Computed values

Crystal & Space group & System & Functional & Result \\
\hline
Ag2Al2STe3 & C2 & - & PBEsol & hole effective mass (harmonic mean over directions) 0.265 m₀; GH 18.18 GPa; polycrystalline Young's modulus (Hill) 49.04 GPa; highest phonon frequency at q = 0 for the cell used in the calculation 390.7 cm⁻¹; Poisson's ratio (Voigt–Reuss–Hill average) 0.349; polycrystalline longitudinal sound velocity 3.876 km/s \\
Ga2SiTe & I-42d & phosphorus-on-silicon substitution (PSi), site fraction 1/8 & r2SCAN & substitution energy E_sub -0.04 eV \\
Na3LiO4 & Amm2 & - & RPA@r2SCAN & ΔH_mix relative to LiO (P42/mnm) and NaO (P42/mnm) 26.67 meV/atom \\
IrCoGa2 & P4/mmm & (110) surface, 6.3 Å thick layer & r2SCAN+rVV10 & vacuum work function 4.83 eV \\